Computed values

amorphous Zr58Bi19Ti16Hf7 oxide by r2SCAN+rVV10 (remark: a learned potential made the glass) → harmonic cV at 500 K 0.454 J g⁻¹ K⁻¹, harmonic cV at 600 K 0.469 J g⁻¹ K⁻¹
amorphous Ta55Hf27Al18 oxide by r2SCAN+rVV10 (remark: a learned potential made the glass) → mass density 7.58 g/cm³